Calculated properties

[DFT (r2SCAN)] Mg2Zn3S5 [Imm2] (remark: without LO-TO splitting): ω_max(Γ) = 372 cm⁻¹
[DFT (PBEsol)] CuAsS [P-3m1], (10-10) biaxial strain, ε = -0.8% (remark: without LO-TO splitting): ω_max(Γ) = 357 cm⁻¹
[DFT (r2SCAN)] TiRhAg2 [I4/mmm], at 1.5 GPa (remark: without LO-TO splitting): ω_max(Γ) = 232 cm⁻¹
[N12] L10 AuCu, -2.4% strain along [001], no Poisson relaxation (remark: without LO-TO splitting): ω_max(Γ) = 210 cm⁻¹